DFT results

Within DFT (r2SCAN), tetragonal ScAuIn₅ (P4/mmm, No. 123) is found to have a D_calc of 8.270 g/cm³, a nearest-neighbor distance averaged over all atoms of 2.933 Å, an a-axis length of 4.726 Å, a c of 7.335 Å and an average nearest-neighbor distance at the 8-coordinate Au site of 2.847 Å.
Within DFT (r2SCAN), monoclinic Ca₂AlIn₃O₈ (Pm, No. 6) (remark: doubtful: the cell and its end members may not have kept one structure) is found to have an enthalpy of mixing ΔH_mix from the P21/m end members CaAl₂O₄ and CaIn₂O₄ of 36.4 meV/atom.
Within DFT (PBEsol), trigonal Cd₂Zn₂STe₃ (P3m1, No. 156) is found to have an isotropic shear modulus μ (Hill approximation) of 15.79 GPa, a Hill Young's modulus EH of 42.59 GPa, an elastic tensor component C11 of 64.31 GPa, an elastic tensor component C12 of 37.44 GPa, an elastic tensor component C13 of 32.25 GPa and an elastic tensor component C33 of 92.57 GPa.
Within mBEEF, BaY3Pd (Pm-3m) is found to have a heat of formation of -0.3 eV atom⁻¹.
trigonal Fe₂PdAl₃ (P3̄m1, No. 164) was studied in r2SCAN+rVV10, where its computed band gap equals 0.0 eV.
Within hybrid DFT (HSE06), zircon-type ScVO4 (I41/amd) (at 4 GPa) is found to have a ΔV/V of -2.293 %.
Within DFT (LDA), monoclinic SrPbBr₄ (C2/m, No. 12) is found to have a cell volume per atom of 33 Å^3/atom.
Within DFT (r2SCAN), cubic FeNbF₆ (Fm3̄m, No. 225) (remark: doubtful: the run may have ended in a false, metastable or unconverged electronic or spin state) is found to have a min. optical phonon freq. at Γ (imag. as negative) of -878.3 cm^-1.
Within DFT (PBEsol), cubic TiMoNiAl (F4̄3m, No. 216) is found to have an elastic tensor component C44 of 64.44 GPa, a Voigt-Reuss-Hill Poisson ratio ν_VRH of 0.344, a polycrystalline longitudinal sound velocity of 6.080 km/s, a polycrystalline transverse sound velocity of 2.967 km/s and a θD^el of 414.2 K.
tetragonal Li₂MgZnAs₂ (P4̄m2, No. 115) was studied in hybrid DFT (HSE06), where its computed band gap equals 1.8 eV.
rhombohedral AgCuF₆ (R3̄, No. 148) was studied in DFT (r2SCAN) (remark: doubtful), where its mh* (harmonic average over directions) equals 1.361 mₑ.
Within DFT (PBEsol), TlMgRhI6 (P312) is found to have a heat of formation of -0.8 eV atom⁻¹.